DFT results

r²SCAN predicts that InAl3N4 (Cm) has a calculated band gap of 2.75 eV.

r²SCAN+U gives Mg2CoTa2O8 (C2/c) a calculated band gap of 3.43 eV.

RPBE predicts that the (0001) surface of AuInO2 (P63/mmc) has an adsorption energy of N by RPBE of 2.14 eV.

r²SCAN+U+rVV10 gives Mg2Ni2Ta2O9 (P-3c1) an energy of formation of -2.65 eV/atom.